Simulation summary

HSE06 hybrid DFT predicts that hexagonal HfCu₂(112̄0) [P6/mmm] (slab thickness = 6.3 Å) has a calculated VBM–CBM gap of 0.00 eV.

r2SCAN meta-GGA gives SrSc2S4 [Cmcm] a calculated VBM–CBM gap of 1.25 eV.

HSE06 hybrid DFT predicts that monoclinic NiVO₄(110) [C2/c] (slab thickness = 4.5 Å) has a calculated VBM–CBM gap of 1.78 eV.

r2SCAN meta-GGA gives hexagonal Mg₃Rh₂NiIn₃ [P6̄2m] a calculated VBM–CBM gap of 0.00 eV.

OFR2 predicts that rhombohedral CuIrS₂(112̄0) [R3̄m] (slab thickness = 10.7 Å) has a calculated VBM–CBM gap of 0.28 eV.

HSE06 hybrid DFT predicts that tetragonal Cu₅Zn₂Al [I4/mmm] has a calculated VBM–CBM gap of 0.00 eV.

HSE12s gives the (001) surface of Ba3Sr [Cmcm] (13.7 Å film) a calculated VBM–CBM gap of 0.00 eV.

r²SCAN+SOC gives cubic Ca₃Ir₄Sn₄(100) [I4̄3m] (slab thickness = 8.0 Å) a calculated VBM–CBM gap of 0.00 eV.

HSE06 hybrid DFT gives rhombohedral ordered InTe₀.₄Se₀.₄S₀.₂(112̄0) [R3m] (slab thickness = 6.2 Å) a calculated VBM–CBM gap of 0.00 eV.

GW (G0W0 from PBEsol) gives orthorhombic Ca₂MgO₃(001) [Immm] (slab thickness = 19.5 Å) (remark: doubtful) a calculated VBM–CBM gap of 3.67 eV.

HSE12s gives tetragonal RbKSc₂As₂O(100) [I4mm] (slab thickness = 8.7 Å) a calculated VBM–CBM gap of 0.49 eV.

HISS predicts that cubic AgSnSb [F4̄3m] (remark: doubtful: so small a gap may close between the k-points) has a calculated VBM–CBM gap of 0.07 eV.